Simulation summary

Calculations on Ni2CuGa in P4/mmm with r2SCAN meta-GGA yield a mean Bader charge (Ni) of -0.19 e, a mean Bader charge (Cu) of -0.04 e and a mean Bader charge (Ga) of 0.41 e.

With r2SCAN+rVV10, we obtain for NH₄Li(H₂PO₄)₂ in P2₁/c a mean Bader charge (Li) of 0.90 e, a mean Bader charge (P) of 3.87 e, a mean Bader charge (O) of -1.52 e, a mean Bader charge (N) of -1.17 e and a mean Bader charge (H) of 0.58 e.

With r2SCAN meta-GGA, we obtain for Zr2W2C3 in C2/m a mean Bader charge (Zr) of 1.84 e, a mean Bader charge (W) of 0.93 e and a mean Bader charge (C) of -1.85 e.

Calculations on NpCu₂Ge₂ in I4/mmm with r2SCAN meta-GGA yield a mean Bader charge (Np) of 1.47 e, a mean Bader charge (Cu) of -0.14 e and a mean Bader charge (Ge) of -0.59 e.

With r2SCAN meta-GGA, we obtain for SrCu₂AlSe₄ in I-42m a mean Bader charge (Sr) of 1.54 e, a mean Bader charge (Cu) of 0.49 e, a mean Bader charge (Al) of 2.23 e and a mean Bader charge (Se) of -1.19 e.

Calculations on Pd₃As in I-4 with r2SCAN meta-GGA yield a mean Bader charge (Pd) of -0.06 e and a mean Bader charge (As) of 0.17 e.

With r2SCAN+rVV10, we obtain for Ca₃AgBi₂ in Pnma a mean Bader charge (Ca) of 1.36 e, a mean Bader charge (Ag) of -0.88 e and a mean Bader charge (Bi) of -1.60 e.

With r2SCAN+rVV10, we obtain for BrF₄·2HF in Pc a mean Bader charge (H) of 0.76 e, a mean Bader charge (Br) of 2.00 e and a mean Bader charge (F) of -0.59 e.

Calculations on OsCl₃ in R-3m with r2SCAN+rVV10 yield a mean Bader charge (Os) of 1.12 e and a mean Bader charge (Cl) of -0.37 e.

Calculations on RhPd₃As₂ in Ibam with r2SCAN meta-GGA yield a mean Bader charge (Rh) of -0.14 e, a mean Bader charge (Pd) of -0.03 e and a mean Bader charge (As) of 0.12 e.

Calculations on TlSnF₇ in P2₁/c with r2SCAN meta-GGA yield a mean Bader charge (Tl) of 2.08 e, a mean Bader charge (Sn) of 2.88 e and a mean Bader charge (F) of -0.71 e.

Calculations on Cs₂NaAmBr₆ in Fm-3m with r2SCAN+rVV10 yield a mean Bader charge (Cs) of 0.88 e, a mean Bader charge (Na) of 0.87 e, a mean Bader charge (Am) of 1.87 e and a mean Bader charge (Br) of -0.75 e.

Calculations on Sr3P in Pnma with r2SCAN+rVV10 yield a mean Bader charge (P) of -2.18 e.

With r2SCAN+rVV10, we obtain for Rb₂Cu₂GeCl₆ in C2/m a mean Bader charge (Rb) of 0.88 e, a mean Bader charge (Cu) of 0.59 e, a mean Bader charge (Ge) of 1.17 e and a mean Bader charge (Cl) of -0.69 e.

With r2SCAN meta-GGA, we obtain for YZn3N3 in P63/mmc a mean Bader charge (Y) of 1.98 e, a mean Bader charge (Zn) of 1.01 e and a mean Bader charge (N) of -1.67 e.

Calculations on Cu₂GaSnTe₄ in I-42m with r2SCAN+rVV10 yield a mean Bader charge (Cu) of 0.22 e, a mean Bader charge (Ga) of 0.65 e, a mean Bader charge (Sn) of 0.69 e and a mean Bader charge (Te) of -0.44 e.